B on Si's site next to interstitial Li in alpha-quartz SiO2 (P3221) (charge 0, C1 but nearly C2 symmetry, local vibrational mode: the highest of 4, mostly of atoms other than the defect's B, in a phonon gap) was studied in RPBE at r2SCAN's lattice (remark: its lab check passed, but had no case like this), where its ω_harm equals 993 cm⁻¹.